Calculated properties

ωB97M-V//ωB97X-D3(BJ) run on gas-phase dissociative ionization e⁻ + ScCl2(SMe) → ScCl2⁺ + SMe + 2 e⁻ (remark: not checked against measurements) finished: 0 K thermochemical limit for the reaction = 10.78 eV
RPBE//rev-vdW-DF2 run on the reaction MoOF3* → MoOF2* + F* on Mo(111) (remark: no saddle was found on the path; the top lies below the separated reactants or products) finished: barrier along the proposed path, relative to the adsorbed reactant = -0.02 eV
HSE06 on r2SCAN geometries run on BN [F-43m], Si on B's site at the intrinsic stacking fault on (111), charge +1 (remark: not checked against measurements) finished: dopant segregation energy at the site closest to the fault plane, taken from the side of the polar fault with the lower dopant energy, negative values meaning segregation is favored = -0.158 eV
r2SCAN+rVV10 run on a-Zn2SiO4, reaction Si-O + HF → Si-F + H-O of one molecule with one Si-O bond, at one 1.63 Å bond picked as typical, with the attacked Si bonded to 4 O, and the leaving O to 1 Si and 2 Zn at angles of 122° and 129° to the bond, with the molecule beside it, before it reacts (remark: a learned potential made the glass; other bonds change too; the molecule is no longer intact at the start) finished: atoms-in-molecules (AIM) charge on the Si undergoing attack = 3.24 e, QTAIM charge of the leaving O atom = -1.38 e, AIM charge on the fluorine atom from the reactant molecule = -0.84 e, net Bader charge on the transferring H = 0.63 e
r2SCAN+rVV10 with spin–orbit coupling run on Sn substitutional at the Se site of freestanding single-layer InSe (remark: such values missed their lab check) finished: acceptor level (0/−) above Ev = 1.67 eV, acceptor level (0/−) below Ec = 0.38 eV, ε(0/-1) − E_vac = -4.57 eV, double acceptor level (−/2−) above Ev = 2.20 eV, double acceptor level (−/2−) below Ec = -0.15 eV, ε(-1/-2) − E_vac = -4.04 eV
ωB97M-V//ωB97X-D3(BJ) run on reaction RuH2F2(g) + e⁻ → RuHF2⁺(g) + H(g) + 2e⁻ (remark: not checked against measurements) finished: 0 K thermochemical limit for the reaction = 12.94 eV
CCSD(T)//ωB97X-D3(BJ) run on the gas-phase insertion SiCl(CH3)3 + SiH2 → CH3Si(CH3)2SiH2Cl (remark: the same calculation in ωB97M-V missed its lab check on activation energies) finished: enthalpy barrier at 298 K with respect to the free reactants on the singlet potential energy surface = 0.3 kJ/mol
harmonic transition-state theory on rev-vdW-DF2 run on decomposition of chemisorbed or physisorbed CH3NHCHCH2 to surface-bound CH3NHCHCH and H on Co/Si-terminated CoSi(100) (remark: this method missed its lab check on barriers) finished: 200 °C forward rate constant, log10(k/s⁻¹) = 5.0, 300 °C forward rate constant, log10(k/s⁻¹) = 6.7, 400 °C forward rate constant, log10(k/s⁻¹) = 7.9, lg(k_rev/s⁻¹) at 300 °C, site-normalised, unit coverages = 9.4, log10 of the reactive uptake coefficient per gas-surface collision at T = 300 °C = 0.0
PBE0-D3(BJ) run on the gas-phase reaction Nb(tBu)Cl4 → NbCl4 + tBu finished: d(Nb-C) to the leaving ligand in the reactant = 2.167 Å, total Wiberg-Mayer bond order to the leaving ligand = 0.84, relaxed stretching force constant of the bond being broken = 139 N/m, Bader charge of the leaving ligand in the reactant = -0.20 e, bond snapping energy (electronic, unrelaxed fragments) = 267 kJ/mol
PBE0-D3(BJ)//ωB97X-D3(BJ) run on vapor-phase ligand metathesis of AlF3 with Si2H6 giving AlHF2 and SiH3SiH2F (remark: not checked against measurements) finished: enthalpy change from reactants to products at 298 K = 49.2 kJ/mol
r2SCAN+rVV10 run on clean TiN(100) surface, reaction [C4H4N]* + Ru(tmm)(CO)3 → [C4H4N]Ru(tmm)(CO)2* + CO (Ru(tmm)(CO)3 = tricarbonyl(trimethylenemethane)ruthenium) at a full inhibitor layer of pyrrole (bound by pyrrole → C4H4N* + ½ H2; 3.9 per nm²), less one molecule per cell,, A = 1.78 nm² per cell (remark: not checked against measurements; an unconfirmed saddle) finished: energy of the transition state with respect to the separated reactants = 0.49 eV, surface reaction barrier starting from the adsorbed state = 1.66 eV
HSE06 (partly with r2SCAN force constants) + Boltzmann transport (3- and 4-phonon scattering) run on 2H-aluminum nitride, directionally averaged (remark: only informally compared with measurements) finished: lattice thermal conductivity at 300 K without isotope scattering = 341 W m⁻¹ K⁻¹
transition-state theory on optB88-vdW//r2SCAN+rVV10 run on OH-terminated amorphous SiO2 (4.1 OH nm⁻²), MoCl5 adsorbed on a full inhibitor layer of butylphosphonic acid (bound by BuPO3H2 + OH* → PC4H10O3* + H2O; 3.4 per nm²), A = 1.45 nm² per cell (remark: not checked against measurements; one patch of a glass that a learned potential made; the slab has a lower form; with estimated vibrations) finished: Arrhenius desorption activation energy of the intact molecule at 400 °C = 0.71 eV, log10 of the rate constant for non-dissociative desorption in s⁻¹ at 250 °C = 9.7, log10 of the rate constant for non-dissociative desorption in s⁻¹ at 400 °C = 11.2, log10 of the rate constant for non-dissociative desorption in s⁻¹ at 550 °C = 12.2
HSE06//r2SCAN+rVV10 run on initially bare Si0.5Ge0.5(100), with buckled dimers (p(2×2)), after adsorbing 6.5 F per nm², reaction F(g) → F(surface), surface area of 1.23 nm² per cell (remark: r2SCAN+rVV10 missed its lab check on metals; a rebuilt layer, which a real surface needn't reach; one random arrangement of the alloy) finished: mean reaction energy between zero coverage and this coverage = -5.16 eV
transition-state theory on rev-vdW-DF2//r2SCAN+rVV10 run on clean (111) surface of copper, Hf(NO3)4 adsorbed on a full inhibitor layer of aniline (bound by aniline → C6H6N* + ½ H2; 5.4 per nm²), less one molecule per cell,, cell footprint 1.48 nm², gas pressure set to 10 Pa (remark: not checked against measurements; with estimated vibrations) finished: log10 of the equilibrium site occupancy (fraction of sites) by the intact molecule at 250 °C, neglecting reactions = -10.4
transition-state theory on r2SCAN+rVV10 run on clean (0001) surface of ruthenium, reaction [C2H3O2]* + Hf(MeCp)2Me(OMe) → Me* + [C2H3O2]Hf(MeCp)2(OMe)* (Hf(MeCp)2Me(OMe) = methoxo(methyl)bis(methylcyclopentadienyl)hafnium) at a full inhibitor layer of acetic acid (bound by AcOH → C2H3O2* + ½ H2; 7.6 per nm²), less one molecule per cell,, cell footprint 1.57 nm², gas pressure set to 10 Pa (remark: not checked against measurements; a higher saddle may lie on the way; an unconfirmed saddle; with estimated vibrations) finished: base-10 logarithm of the per-site net rate in s⁻¹ at 150 °C, assuming no competing reactions = -22.5, base-10 logarithm of the per-site net rate in s⁻¹ at 250 °C, assuming no competing reactions = -19.1, base-10 logarithm of the per-site net rate in s⁻¹ at 350 °C, assuming no competing reactions = -16.7